First-principles data

Mg1 P4 Pd5 (#123)
functional: r2SCAN+rVV10
net moment: 0.00 μB per atom